Computed values

At the PBEsol ΔSCF on r2SCAN geometries level, O on Se's site next to interstitial H in 2H-WSe2 (P63/mmc) (2H polytype, at the measured lattice, charge +1, atom: Se with 3 W at 2.52 Å and 1 O at 2.86 Å, 2.9 Å from the defect) (remark: such values missed their lab check, which had only other elements) shows a Se 3d core-level shift relative to the perfect crystal of 0.43 eV.

According to PBEsol ΔSCF on r2SCAN geometries, selenium on a lattice site in diamond cubic silicon (charge +2, atom: Se with 4 Si at 2.51 Å, part of the defect) (remark: such values missed their lab check, which had only other elements; one k-point can split like atoms by about 0.3 eV; less sure, as charge may have moved towards the hole) has a Se 3d XPS chemical shift vs. Se on the Si site (q = 0) of 1.22 eV.